Computed values

Compound & Functional & C-H separation at the saddle point for the dissociating bond [Å] & Forming H-O bond distance at the TS [Å] & abs(ν_imag) at the TS, rigid slab [1/cm] & net adsorbate charge at the transition state from Bader analysis [e] & Zero-point vibrational energy correction to the forward reaction barrier [eV] \\
\hline
reaction CH₃C(O)NCH₂* + O* → CH₃C(O)NCH* + OH* on the Ru(0001) surface & rev-vdW-DF2 & 1.51 & 1.27 & 1582 & -1.33 & -0.17 \\